Pb3STe2 (No. 139); r2SCAN meta-GGA; volume: 32.3 Å³ per atom
SnGe2Te3 (Immm); r2SCAN meta-GGA; volume: 28.5 Å³ per atom
niobium tungsten molybdenum carbide NbW2Mo3C6 (No. 156); DFT (PBE); density of states within about 0.4 eV of the Fermi level: 0.291 states/eV per atom
Li16Ta2N8O (No. 148); DFT (PBEsol); formation energy: -1.12 eV per atom
spinel Sn3N4 (No. 227); PET-OMat-S (machine-learned potential); formation energy: 0.15 eV per atom
barium calcium hafnium oxide BaCaHf2O6 (No. 123); r2SCAN meta-GGA; volume: 13.9 Å³ per atom
SnSSe, two-dimensional (2D) nanosheet; HSE06@PBE (remark: doubtful); electron affinity: 4.92 eV
europium cobalt carbide EuCo12C6 (No. 166); PBE+U; magnetic moment: 0.13 μB per atom
titanium arsenide TiAs (No. 225); MACE-MPA-0 (machine-learned potential); bulk modulus: 112 GPa
MnSiN2 (No. 33), +1.2% biaxial strain in the (001) plane; DFT (PBEsol); longest distance from Mn to its first shell of neighbours: 2.090 Å; strain normal to the (001) plane: -0.923 %
InGaAl2As3Sb (No. 4), at 1.5 GPa; PW91; volume: 26.1 Å³ per atom
Hf4CN3 (I4/mmm); DFT (PBEsol); volume: 11.5 Å³ per atom
Ni-Ag-Zn compound Ni4AgZn5 (No. 123), -1.5% uniaxial strain along [110]; DFT (PBE); volume: 12.8 Å³ per atom
Al2PAs (No. 160), -1% uniaxial strain along [1-100]; PBE+D4; volume: 21.4 Å³ per atom
SnGeSi2O8 (No. 47); DFT (PBE); electron effective mass: 0.30 electron masses
titanium cobalt antimonide Ti5CoSb9 (No. 85); DFT (PBE); volume: 21.1 Å³ per atom